Calculated properties

GFN1-xTB (tight binding) gives Ge2Si (I4/mmm) (remark: doubtful: it relaxed to a cell whose proportions differ from the given one's by over 8%) an electronic DOS in a window of about ±0.2 eV centered on the Fermi energy of 0.444 states/eV per atom, an average Fermi velocity of 9.331 10⁵ m/s and an energy difference ΔE with respect to the Imm2 phase of 503.2 meV atom⁻¹.

r2SCAN gives Nb4W2C3 (niobium tungsten carbide) (C2/m, No. 12) an electronic DOS in a window of about ±0.2 eV centered on the Fermi energy of 0.405 states/eV per atom.